{"formula": "(10-13) Bi4GeTe7 surface", "sg": "P-3m1", "xc": "r²SCAN+rVV10", "specific surface energy [J m-2]": 0.44}